Simulation summary

crystal	space group	method	E_f [eV per atom]
LaCuSe2 (lanthanum copper selenide)	P3m1, trigonal	r2SCAN+rVV10	-1.4